Calculated properties

Crystal, Symmetry, System, Functional, Formation energy [eV/atom], experimental value
sodium hexafluoroscandate (Na3ScF6), #14, -, DFT (r2SCAN), -3.5, -
HgB2S4, #2, -, r2SCAN+rVV10, -0.4, -
Cs3Sn2Br9, #62, NM calculation, r2SCAN+rVV10, -1.4, -
La2MgSi2, P4/mbm, -, r2SCAN+rVV10, -0.7, -
BaPbSn2O6, R3, -, hybrid DFT (HSE06), -1.8, -
Li3MgSi2, #160, -, DFT (r2SCAN), -0.2, -
hydrogen chloride phase III, -, -, r2SCAN+rVV10, -0.6, -
rubidium hydroxide (RbOH), #36, -, DFT (r2SCAN), -1.4, RbOH (P21/m): formation enthalpy -418.2 kJ/mol (298.15 K)
Ni3CdIn2, #191, -, r2SCAN+rVV10, -0.1, -
InAlP2Se8, #16, -, optB86b-vdW, -0.2, -
Tb3Mg5Ni4H16, #146, -, DFT (r2SCAN), -0.4, -
V3Re4Si, Im-3m, -, DFT (r2SCAN), -0.4, -